First-principles data

Q: What does DD-r²SCAN give for the germanium–silicon complex (Ge_Si–Si_C) in 4H-SiC (on the hexagonal site of Si and the quasi-cubic site of C, net spin 1 μB at charge +1 and 0 μB at charge 0) (remark: the same atoms are lower as another defect)?
A: The (+/0) thermodynamic transition level above the valence band edge is 0.42 eV and the (+/0) thermodynamic transition level below the conduction band edge is 3.08 eV.

Task: estimate the HISS result for substitutional tungsten on the aluminum site (W_Al) in alpha-Al2O3 (R-3c) (net spin 0 μB at charge -3 and 1 μB at charge -4) (remark: one charge is never the lowest (negative U); an unsure charge correction; a lower state was found; this method missed its lab check).
Answer: (3-/4-) thermodynamic transition level above the valence band edge 8.05 eV and (3-/4-) thermodynamic transition level below the conduction band edge 1.39 eV

Q: What does r²SCAN give for substitutional carbon on the oxygen site (C_O) in monoclinic ZrO2 (P21/c) (on the O site with 3 Zr neighbours at a mean 2.09 Å, net spin 2 μB at charge +2 and 1 μB at charge +1, in a metastable form at charge +2) (remark: one charge is never the lowest (negative U); this method missed its lab check)?
A: The (2+/+) thermodynamic transition level above the valence band edge is 1.98 eV and the (2+/+) thermodynamic transition level below the conduction band edge is 2.17 eV.

Q: What does DD-r²SCAN give for the oxygen–oxygen complex (O_i–O_i) in beta-Si3N4 (P63/m) (net spin 0 μB at charge -2 and 1 μB at charge -3, in a metastable form at charge -2) (remark: one charge is never the lowest (negative U); the pair isn't bound at some charges)?
A: The (2-/3-) thermodynamic transition level above the valence band edge is 3.80 eV and the (2-/3-) thermodynamic transition level below the conduction band edge is 3.15 eV.

Q: What does r²SCAN give for the platinum–antimony complex (Pt_Si–Sb_Si) in diamond cubic Si (Fd-3m) (net spin 0 μB at charge +1 and 1 μB at charge 0) (remark: this method missed its lab check)?
A: The (+/0) thermodynamic transition level above the valence band edge is 0.38 eV and the (+/0) thermodynamic transition level below the conduction band edge is 0.39 eV.

Task: estimate the r²SCAN+rVV10 + SOC result for Mg on Mo's site in free-standing monolayer 2H-MoSe2 (remark: such values missed their lab check).
Answer: (+/0) thermodynamic transition level above the valence band edge -0.13 eV, (+/0) thermodynamic transition level below the conduction band edge 1.59 eV, (+1/0) charge transition level relative to the vacuum level -5.61 eV, (0/-) thermodynamic transition level above the valence band edge 0.61 eV, (0/-) thermodynamic transition level below the conduction band edge 0.85 eV and (0/-1) charge transition level relative to the vacuum level -4.87 eV

Q: What does HISS give for substitutional selenium on the oxygen site (Se_O) in c-In2O3 (net spin 1 μB at charge +3 and 0 μB at charge +2, in a metastable form at charge +2) (remark: it has rearranged away from the named sites; one charge is never the lowest (negative U); this method missed its lab check)?
A: The (3+/2+) thermodynamic transition level above the valence band edge is 1.46 eV and the (3+/2+) thermodynamic transition level below the conduction band edge is 2.09 eV.

Task: estimate the DD-RSH-CAM + a hydrogenic model with r²SCAN's band mass result for substitutional lanthanum on the magnesium site (La_Mg) in ordered Mg0.5Zn0.5O (Pmc21) (an ordered alloy) (remark: less sure for a partly filled d or f shell; the host's gap may be too wide; this method missed its lab check).
Answer: (+/0) thermodynamic transition level above the valence band edge 5.65 eV and (+/0) thermodynamic transition level below the conduction band edge 0.08 eV

Task: estimate the r²SCAN result for palladium at a substitutional site (Pd_C) in diamond (C) (in its lowest form at each charge) (remark: the spin is unsure).
Answer: (+/0) thermodynamic transition level above the valence band edge 1.82 eV, rate of change with pressure of ET − EV for the (+1/0) level 4 meV/GPa and d[EC − ε(+1/0)]/dP 2 meV/GPa

Task: estimate the DD-r²SCAN result for the zinc–vacancy complex (Zn_Al–V_Al) in 2H-AlN (in its lowest form at each charge) (remark: the spin is unsure; its two charges lie on unlike sites or axes; not checked against measurements).
Answer: (0/-) thermodynamic transition level above the valence band edge 2.12 eV, rate of change with pressure of ET − EV for the (0/-1) level -8 meV/GPa and d[EC − ε(0/-1)]/dP 52 meV/GPa

Q: What does DD-r²SCAN give for Ca on Ga's site next to Ti on Ga's site in β-Ga2O3 (C2/m) (in its lowest form at each charge) (remark: not checked against measurements)?
A: The (+/0) thermodynamic transition level above the valence band edge is 1.25 eV, the rate of change with pressure of ET − EV for the (+1/0) level is -6 meV/GPa and the d[EC − ε(+1/0)]/dP is 51 meV/GPa.

Task: estimate the HSE06 result for substitutional bismuth on the niobium site (Bi_Nb) in ζ-Nb2O5 (remark: spin-orbit coupling matters here, and is left out; the host's gap is unsure).
Answer: (+/0) thermodynamic transition level above the valence band edge 0.73 eV, (+/0) thermodynamic transition level below the conduction band edge 3.36 eV, (0/2-) thermodynamic transition level above the valence band edge 2.24 eV and (0/2-) thermodynamic transition level below the conduction band edge 1.84 eV

Q: What does HSE06 give for interstitial oxygen (O_i) in wurtzite ZnO (P63mc) (net spin 1 μB at charge +1 and 0 μB at charge 0)?
A: The (+/0) thermodynamic transition level above the valence band edge is 0.66 eV and the (+/0) thermodynamic transition level below the conduction band edge is 1.89 eV.

Q: What does HSE06 give for substitutional manganese on the boron site (Mn_B) in BN (F-43m) (net spin 3 μB at charge +1 and 4 μB at charge 0, in a metastable form at charge +1)?
A: The (+/0) thermodynamic transition level above the valence band edge is 1.57 eV and the (+/0) thermodynamic transition level below the conduction band edge is 4.22 eV.

Q: What does HSE06 give for substitutional erbium on the hafnium site (Er_Hf) in ordered Hf0.5Zr0.5O2 (Cmmm) (remark: a lower state may be missing; the host's gap may be too narrow; not checked against measurements; 4f levels left out)?
A: The (+/-) thermodynamic transition level above the valence band edge is 0.42 eV and the (+/-) thermodynamic transition level below the conduction band edge is 4.94 eV.

Q: What does HISS give for a cadmium-site vacancy (V_Cd) in sphalerite-type CdTe (net spin 0 μB at charge 0 and 1 μB at charge -1) (remark: one charge is never the lowest (negative U); this method missed its lab check)?
A: The (0/-) thermodynamic transition level above the valence band edge is 0.77 eV and the (0/-) thermodynamic transition level below the conduction band edge is 1.08 eV.

Task: estimate the G0W0@r²SCAN + r²SCAN relaxation energies result for Ru on Al's site in InAl3As4 (P-43m) (an ordered alloy) (remark: less sure for a partly filled d or f shell; not converged with the cell's size; not checked against measurements).
Answer: (+/0) thermodynamic transition level above the valence band edge 0.94 eV

Q: What does r²SCAN with HSE06 band edges give for Sc on W's site in WO3 (P21/c) (remark: less sure for a partly filled d or f shell; a charge may not be stable; the host's gap is unsure)?
A: The (2+/+) thermodynamic transition level above the valence band edge is 0.90 eV, the (2+/+) thermodynamic transition level below the conduction band edge is 2.21 eV, the (+/0) thermodynamic transition level above the valence band edge is 1.02 eV and the (+/0) thermodynamic transition level below the conduction band edge is 2.09 eV.

Task: estimate the dielectric-dependent range-separated hybrid r²SCAN result for Ti_Mo in free-standing monolayer Janus 2H-MoSSe (remark: such values missed their lab check).
Answer: (-/2-) thermodynamic transition level above the valence band edge 2.05 eV, (-/2-) thermodynamic transition level below the conduction band edge 0.55 eV and (-1/-2) charge transition level relative to the vacuum level -4.29 eV

Q: What does r²SCAN+rVV10 + SOC give for Y on Mo's site beside an adatom of H in free-standing monolayer 2H-MoS2 (remark: an unsure charge correction; such values missed their lab check)?
A: The (-/2-) thermodynamic transition level above the valence band edge is 1.82 eV, the (-/2-) thermodynamic transition level below the conduction band edge is -0.09 eV and the (-1/-2) charge transition level relative to the vacuum level is -4.30 eV.

Task: estimate the HSE06 result for a vacancy of Ge next to a vacancy of Ge in diamond-cubic Ge (Fd-3m) (in its lowest form at each charge) (remark: the spin is unsure).
Answer: (0/2-) thermodynamic transition level above the valence band edge 0.18 eV, rate of change with pressure of ET − EV for the (0/-2) level -7 meV/GPa and d[EC − ε(0/-2)]/dP 58 meV/GPa

Task: estimate the HSE06 result for substitutional zinc on the yttrium site (Zn_Y) in cubic Y2O3 (Ia-3) (on the Y site with 6 O neighbours at a mean 2.28 Å, net spin 1 μB at charge 0 and 0 μB at charge -1) (remark: the same atoms are lower as another defect).
Answer: (0/-) thermodynamic transition level above the valence band edge 1.07 eV and (0/-) thermodynamic transition level below the conduction band edge 4.58 eV

Task: estimate the G0W0@r²SCAN + r²SCAN relaxation energies result for substitutional chlorine on the arsenic site (Cl_As) in luzonite Ga0.75Al0.25As (P-43m) (an ordered alloy) (remark: not converged with the cell's size; not checked against measurements).
Answer: (2+/0) thermodynamic transition level above the valence band edge 1.22 eV

Task: estimate the DD-RSH-CAM result for substitutional palladium on the germanium site (Pd_Ge) in quartz-type GeO2 (remark: not converged with the cell's size; less sure for a partly filled d or f shell; the carriers may be the host's own; a charge may not be stable; the host's gap may be too wide).
Answer: (4+/3+) thermodynamic transition level above the valence band edge 1.68 eV and (4+/3+) thermodynamic transition level below the conduction band edge 6.70 eV